Calculated properties

Crystal & Space group & Case & Theory & Remark & Result \\
\hline
antiperovskite Ca3SnO & Pm-3m, no. 221 & sodium substituting for calcium, 16.7% Na doping & GGA-PBEsol & - & calculated highest occupied to lowest unoccupied eigenvalue gap 0.000 eV \\
Ga5Al3Sb8 & Cm & Si substituting for Ga (site 2 of 3), 20% Si & SCAN & - & calculated highest occupied to lowest unoccupied eigenvalue gap 0.000 eV \\
monoclinic RbTl2InBr4 & P2/m, no. 10 & neutral antisite thallium on the bromine sublattice (next to 1 In, 2 Rb and 3 Tl), 32-atom supercell & RS-DDH & - & calculated highest occupied to lowest unoccupied eigenvalue gap 0.620 eV \\
trigonal RaAs2O6 & P-31m, no. 162 & neutral arsenic vacancy, 27-atom supercell & HISS & - & calculated highest occupied to lowest unoccupied eigenvalue gap 1.690 eV; cell spin magnetic moment 5 μB; largest local magnetic moment (spin contribution) 0.708 μB \\
triclinic ordered GeS0.125Se0.25Te0.625 & P1, no. 1 & - & r2SCAN meta-GGA & - & calculated highest occupied to lowest unoccupied eigenvalue gap 0.519 eV \\
wurtzite InAs & P6_3mc, no. 186 & aluminum substituting for indium, 25% Al doping & GGA-PBEsol & - & calculated highest occupied to lowest unoccupied eigenvalue gap 0.052 eV \\
Nb3Ga2C & P4132 & W substituting for Nb, 1 in 12 & r2SCAN meta-GGA & - & calculated highest occupied to lowest unoccupied eigenvalue gap 0.000 eV \\
tetragonal CaSn2S3 & I4/mmm, no. 139 & indium substituting for tin, on 1 of 10 sublattice sites & HSE06 hybrid DFT & - & calculated highest occupied to lowest unoccupied eigenvalue gap 0.000 eV \\
orthorhombic Ge3Si2C3 & Fmm2, no. 42 & neutral antisite germanium on the silicon sublattice, 64-atom supercell & GGA-PBEsol & - & calculated highest occupied to lowest unoccupied eigenvalue gap 0.156 eV \\
tetragonal AgHg2AlTe4 & I-42m, no. 121 & lead substituting for silver, on 1 of 4 sublattice sites & GGA-PBEsol & - & calculated highest occupied to lowest unoccupied eigenvalue gap 0.000 eV \\
orthorhombic CdHgZnS3 & Pmm2, no. 25 & neutral antisite zinc on the sulfur sublattice (next to 1 Cd, 2 Hg and 1 Zn), 24-atom supercell & GGA-PBEsol & doubtful: the k-points may have missed a band edge, or a crossing of bands & calculated highest occupied to lowest unoccupied eigenvalue gap 0.078 eV \\
hexagonal RaIn2P2 & P6_3/mmc, no. 194 & - & GGA-PBEsol & - & calculated highest occupied to lowest unoccupied eigenvalue gap 0.019 eV \\
In6GaSb7 & P1 & neutral In vacancy (site 4 of 6), 28-atom cell & HSE06 hybrid DFT & - & calculated highest occupied to lowest unoccupied eigenvalue gap 0.000 eV \\
stannite Cu2ZnSiTe4 & I-42m, no. 121 & arsenic substituting for zinc, on 1 of 4 sublattice sites & HSE06 hybrid DFT & - & calculated highest occupied to lowest unoccupied eigenvalue gap 0.000 eV \\
orthorhombic Ag2HgSnS2Se2 & Fmm2, no. 42 & tantalum substituting for tin, on 1 of 4 sublattice sites & N12 & - & calculated highest occupied to lowest unoccupied eigenvalue gap 0.000 eV \\
AgIn3Sb2Te2 & P-4m2 & - & r²SCAN+D4 & - & calculated highest occupied to lowest unoccupied eigenvalue gap 0.102 eV \\
monoclinic Rb2MgZn2Se4 & C2/m, no. 12 & copper substituting for magnesium, on 1 of 4 sublattice sites & GGA-PBEsol & - & calculated highest occupied to lowest unoccupied eigenvalue gap 0.265 eV \\
orthorhombic ordered Mg0.75Cd0.125Zn0.125O & Cmmm, no. 65 & copper substituting for magnesium (site 2 of 2), on 1 of 12 sublattice sites & PBEsol+U & - & calculated highest occupied to lowest unoccupied eigenvalue gap 1.130 eV \\
monoclinic ScNiF5 & C2/c, no. 15 & neutral helium at an interstitial site, 28-atom supercell & GGA-PBEsol & not the ground state & calculated highest occupied to lowest unoccupied eigenvalue gap 1.147 eV \\
BaCaAu2As2 & P-3m1 & - & HISS+SOC & - & calculated highest occupied to lowest unoccupied eigenvalue gap 0.000 eV \\
kesterite Cu2ZnSnSe4 & I-4 & W substituting for Sn, 1 in 5 & GGA-PBEsol & - & calculated highest occupied to lowest unoccupied eigenvalue gap 0.000 eV \\
CaGeO3 wollastonite & P-1 & Pt substituting for Ge (site 2 of 3), 1 in 6 & GW (G0W0 from r²SCAN) & - & calculated highest occupied to lowest unoccupied eigenvalue gap 2.537 eV \\
monoclinic InSn11Ge12Si8 & Cm, no. 8 & - & HSE06 hybrid DFT & - & calculated highest occupied to lowest unoccupied eigenvalue gap 0.000 eV \\
Pb2SnSeTe2 & P1 & neutral Te vacancy (site 2 of 4), 24-atom cell & r2SCAN meta-GGA & - & calculated highest occupied to lowest unoccupied eigenvalue gap 0.085 eV \\